{"compound": "alpha-Al₂O₃", "space_group": "R3̄c", "system": "carbon-calcium pair (C_Al–Ca_Al), charge -3, C1 symmetry, atom: the defect's C, with 2 O, 1 Al and 1 Ca as neighbours", "method": "r²SCAN", "highest single-atom vibrational wavenumber with all other atoms frozen [cm-1]": 876, "ν̃_E (intermediate-stiffness axis, all other atoms fixed) [cm-1]": 703, "lowest principal Einstein frequency of the atom with the rest of the lattice held fixed [cm-1]": 587}
{"compound": "3C-SiC", "system": "oxygen-oxygen pair (O_C–O_C), 3C polytype, charge +2, Cs symmetry, atom: the defect's O with the shorter distance to its nearest Si, with 3 Si as neighbours", "method": "RPBE at r2SCAN's lattice", "highest single-atom vibrational wavenumber with all other atoms frozen [cm-1]": 531}